Computed values

M11 run on YNaSn2S4 (space group P2/m), on the lattice of YAgSn2S4 finished: computed band gap = 5.4 eV